pristine am-InGaZnO₄ surface, surface Ga atom (bonded to H and 3 O; 1.9 Å below the adsorbate-free surface's top heavy atom) beside reacted SiH3(NMe2) (split into C2H8NSi (on O and Zn) and H (on Ga)), surface coverage 0.86 nm⁻² / HSE06 ΔSCF on r²SCAN+rVV10 geometries (remark: its lab check passed, but had no case like this; one small patch, and a learned potential made the glass; other products may be lower) / Ga 2p3/2 core-level shift with respect to the substrate line -0.13 eV
bare GaN(10-10), surface Ga atom (bonded to 3 N; 0.3 Å below the surface's top heavy atom; one of 6 alike) / HSE06 ΔSCF on r²SCAN+rVV10 geometries (remark: its lab check passed, but had no case like this) / Ga 2p3/2 core-level shift with respect to the substrate line 0.76 eV
clean β-Ga₂O₃(010) slab, surface Ga atom (bonded to 3 O, and to Cl of the adsorbate; 0.1 Å above the adsorbate-free surface's top heavy atom) beside the adsorbed product of the step MoO2Cl2 → MoO2Cl* + Cl*, surface coverage 0.73 nm⁻² / PBEsol ΔSCF on r²SCAN+rVV10 geometries (remark: its lab check passed, but had no case like this; the surface is metastable, as it has a lower form; the product may have lower forms) / Ga 2p3/2 core-level shift with respect to the substrate line 0.12 eV
am-SiO₂ with a surface OH concentration of 4.1 per nm², Ga atom (bonded to 3 O of the surface) of the adsorbed product of the step O-H* + (O)2GaEt* → (O)3Ga* + C2H6 (earlier: GaEt3 binds at O-H and loses Et as C2H6, then the grafted group loses Et as C2H6 to another O-H), surface coverage 0.69 nm⁻² / PBEsol ΔSCF on r²SCAN+rVV10 geometries (remark: not checked against measurements; one small patch, and a learned potential made the glass; the surface is metastable, as it has a lower form; the product may have lower forms) / core-level Ga 2p3/2 binding-energy shift (relative to Ga bonded to 3 C in gaseous GaEt3) 2.36 eV
clean (110)-oriented GaAs surface, surface Ga atom (bonded to 3 As, and to Cl of the adsorbate; 0.2 Å below the adsorbate-free surface's top heavy atom) beside reacted SiH2Cl2 (split into ClH2Si (on As) and Cl (on Ga)), surface coverage 0.74 nm⁻² / HSE06 ΔSCF on r²SCAN+rVV10 geometries (remark: its lab check passed, but had no case like this; other products may be lower) / Ga 2p3/2 core-level shift with respect to the substrate line 0.17 eV